Crystal  Case  Functional  Remark  Result
the reaction CH2C(CH2)NH* → CH2C(CH2)N* + H* on Si-terminated NiSi2(111)  -  RPBE//rev-vdW-DF2  -  activation barrier from the adsorbed reactant 1.45 eV
O vacancy near the amorphous Al$_{2}$O$_{3}$/amorphous In$_{3}$GaZn$_{2}$O$_{8}$ interface  d$_{int}$ = 0.4 Å (in a-Al$_{2}$O$_{3}$, from interface #2)  DFT-r2SCAN  one site in one model; one charge is only metastable; includes a wider rearrangement of the stack; the same calculation in HSE06 missed its lab check  transition level above valence band of amorphous In3GaZn2O8 (+1/0) 1.21 eV